{"formula": "short-circuited Au/BaTiO3/Au heterostructure (tetragonal P4mm film, all layers (001)-oriented)", "case": "16 cation planes thick, ending in TiO2 below and BaO above, fcc Au strained to fit the film, abrupt single-domain model, polarized toward the top interface, reached by spontaneous reversal from the opposite polarity, at the interface that the polarization points away from", "xc": "r2SCAN+rVV10", "remark": "not checked against measurements", "surface density of contacts between the film's O and the electrode's Au [per nm²]": 12.7, "min. contact length (film O to electrode Au) [angstrom]": 2.38, "mean separation of film O and electrode Au atoms in contact across the interface [angstrom]": 2.38, "surface density of contacts between the film's Ti and the electrode's Au [per nm²]": 25.4, "min. contact length (film Ti to electrode Au) [angstrom]": 3.20, "mean separation of film Ti and electrode Au atoms in contact across the interface [angstrom]": 3.20}